DFT results

LaGa2Ge2 (P-3m1) was studied in DFT (r2SCAN), where its (ρλ)_c equals 67.20 10⁻¹⁶ Ω m².
Within evGW0@r²SCAN, ordered AlP0.5As0.5 (P21/m) (on the lattice of Ga2PAs) is found to have a calculated smallest direct gap of 0.933 eV.
ordered Na1.25Li0.75S (Pm) was studied in MACE-MPA-0+D3(BJ) (machine-learned potential) (remark: doubtful: the cell and its end members may not have kept one structure), where its Li2S–Na2S mixing energy (Pnma endmembers as reference) equals 8.116 meV atom⁻¹.
Within DFT (PBEsol), ordered ZnS0.5Se0.5 (Pmn21) (remark: without LO-TO splitting) is found to have an ω_max(Γ) of 316 cm⁻¹.
VPd2 (Immm) was studied in hybrid DFT (HSE06), where its softest optical mode frequency at q = 0 (negative if unstable) equals 136.6 cm⁻¹.
Within DFT (PBEsol), MgAgPtZn (F-43m) is found to have a softest optical mode frequency at q = 0 (negative if unstable) of 98.04 cm⁻¹, an electron-phonon coupling strength λ of 0.361 and a conduction-electron mean free path at 300 K of 14.90 nm.
Within hybrid DFT (HSE06), Na2InGaTe4 (I-42m) is found to have a volume of 36.3 Å^3/atom.
NaLiSeO4 (I-4) was studied in hybrid DFT (HSE06), where its calculated Eg equals 6.18 eV.
Ag2GaBS4 (I-4) was studied in DFT (LDA), where its average electron effective mass equals 0.19 m₀.
Hf2PtSe3STe2 (Cm) (+2% biaxial strain in the (001) plane) was studied in SevenNet-l3i5+D3(BJ) (machine-learned potential), where its volume equals 24.9 Å^3/atom.
Within DFT (PBEsol), ZrPdNiAl (F-43m) (remark: without LO-TO splitting) is found to have an ω_max(Γ) of 263 cm⁻¹.
Within DFT (r2SCAN), Mg3BN3 (P4/mmm) is found to have an elastic stiffness c33 of 291.5 GPa, an elastic stiffness c44 of 27.07 GPa, a Poisson's ratio νH in the Hill approximation of 0.299, a polycrystalline longitudinal sound velocity of 8.540 km s⁻¹, a vt (polycrystal) of 4.574 km s⁻¹ and an elastic Debye temperature θD of 692.1 K.